Calculations on an Ag atom occupying a Cu lattice site in chalcopyrite copper indium ditelluride (sublattice concentration 1/8) with optB88-vdW (remark: doubtful: it includes the strain energy of another functional's geometry) yield a substitution energy of -0.03 eV.